When SnBr2 in C2/m (+0.75% uniaxial strain along [100]) is calculated with DFT (LDA), the cell volume per atom is 29.3 Å³/atom. We ran DFT-PBEsol on Cd2Hg3STe4 in Cm, no. 8 (-0.8% uniaxial strain along [010]) (remark: without LO-TO splitting) and found that its top zone-centre optical mode is 256 cm-1. We ran DFT-PBEsol on Y3AuAg2 in P-3m1, no. 164 and found that its elastic modulus C33 is 132.9 GPa, its elastic modulus C44 is 29.65 GPa, its Drude plasma energy ħω_p averaged over directions is 4.595 eV, its unscreened plasma energy in the basal plane is 4.638 eV, its bare c-axis plasma frequency ωp,c is 4.507 eV and its product of resistivity and electron mean free path, averaged over directions is 13.40 10⁻¹⁶ Ω m². We ran HISS on BiSb3S6 in Cm (at 1.5 GPa) and found that its computed minimum vertical band gap is 1.049 eV. When MgHf4Zn in P4/mmm, no. 123 is calculated with DFT-PBEsol, the cell volume per atom is 20.5 Å³/atom. We ran WC on Ga2AlPSb2 in Imm2, no. 44 and found that its hole effective mass (harmonic mean over directions) is 0.126 m_e. We ran LAK on TiVW in P3m1, no. 156 and found that its cell volume per atom is 15.8 Å³/atom. We ran DFT-PBEsol on Ca2MgTe3 in P-3m1 (remark: without LO-TO splitting) and found that its top zone-centre optical mode is 244 cm-1.